Computed values

We ran MACE-MPA-0+D3(BJ) (machine-learned potential) on monoclinic HgZn2S2Se (space group Cm) and found that its atomic volume is 22.4 Å3/atom.

We ran HSE06 on triclinic LiCuGa2Se3S (space group P1) and found that its atomic volume is 21.8 Å3/atom.

We ran PBEsol on rhombohedral MoB3 (space group R-3m) and found that its atomic volume is 9.1 Å3/atom.

When RbLiWO4 (space group I-4) is calculated with HSE06, the atomic volume is 19.2 Å3/atom.